Calculated properties

At the r²SCAN+rVV10 level, a tetragonal P4mm BaTiO3(001) ferroelectric capacitor with Pd(001) electrodes under short-circuit boundary conditions (16 cation planes thick, ending in TiO2 below and BaO above, fcc Pd strained to fit the film, abrupt single-domain model, polarized toward the top interface, planes counted from the interface that the polarization points away from) (remark: not checked against measurements) shows a polar cation–anion off-centring along the film normal in cation layer 13 of 0.15 Å, a polar cation–anion off-centring along the film normal in cation layer 14 of 0.14 Å, a polar cation–anion off-centring along the film normal in cation layer 15 of 0.14 Å and a polar cation–anion off-centring along the film normal in cation layer 16 of 0.15 Å.
At the r²SCAN+rVV10 level, an O dangling bond (backed by one Si) near the interface of SiO2 on Si0.75Ge0.25(001) strained to Si (5.3 Å into the amorphous SiO2 from interface 1, total charge 0, reaction: O-H + H′2 → O-H′ + HH′) (remark: one path at one site in one model; the same calculation in HSE06 missed its lab check) shows a relative energy of the transition structure (zero: neutral passivated defect alone + gaseous H2) of 2.78 eV.
At the ωB97M-V/SMD//B3LYP-D4 with no outer waters level, the aqueous [HfCl2(OH)3(H2O)]⁻ ion (octahedral, S = 0) shows a minimum Hf–Cl Wiberg bond order of 0.58, a Hf–Cl Wiberg bond index (highest value) of 0.59, a minimum hafnium–hydroxide Wiberg bond index of 0.78, a maximum Hf–OH Wiberg bond index of 0.83 and a Wiberg bond order between Hf and coordinated water of 0.30.
At the DFT-r2SCAN level, a Zn atom (bonded to 4 O; 3.09 Å from the defect) at interstitial H (charge -1; as H on metal; nearest metals Ga at 1.6 Å, Zn at 2.0 Å, Zn at 2.4 Å, Ga at 3.1 Å and Zn at 3.1 Å) in InGaZnO4 (amorphous, quench rate = 3 K/ps) (remark: such values missed their lab check; a learned potential made the glass; usually not the lowest form at this charge) shows a ⁶⁷Zn NQCC (C_Q) of 22.9 MHz and a quadrupolar asymmetry of 0.40.